First-principles data

Compound & Space group & System & Theory & Result \\
\hline
TlGaSeTe & #187 & Ge-on-Ga substitution, substitution level 1/8 & PBE+D3(BJ) & a 4.129 Å; lattice constant c 16.36 Å; average bond length at the dopant site (4 nearest neighbors) 2.659 Å; atomic volume change ΔΩ/Ω$_0$ 0.062 % \\
zirconium diselenide & #164 & In-on-Zr substitution, doped with 11.1% indium and biaxially strained by +1% in the (0001) plane & PBE+D3(BJ) & a 3.776 Å; lattice constant c 5.968 Å; average bond length at the dopant site (6 nearest neighbors) 2.771 Å; atomic volume change ΔΩ/Ω$_0$ -0.737 % \\
In$_4$GaSb$_5$ & #8 & Zn-on-In substitution (site 3 of 4), substitution level 1/12 & PBEsol & a 7.833 Å; unit-cell parameter b 4.524 Å; lattice constant c 18.71 Å; average bond length at the dopant site (4 nearest neighbors) 2.626 Å; atomic volume change ΔΩ/Ω$_0$ -1.780 % \\
Y$_2$PCl$_3$ & #123 & - & PBEsol & a 5.471 Å; lattice constant c 5.230 Å \\